DFT results

DFT-PBE gives Zr₂As₃PS₁₂ [Pm] a bulk modulus of 15 GPa.
DFT-PBEsol predicts that Cd_Sc in scandium gallium zinc oxide ScGaZnO₄ [R3m] (1 in 4) has a substitution energy of 7.91 eV.